[DFT-r2SCAN] 2D Al₂O₃ monolayer of the α-In₂Se₃ structure type, whole-cell coherent switching, frozen lattice (remark: not checked against measurements): ferroelectric switching barrier = 108.42 meV per 5-atom cell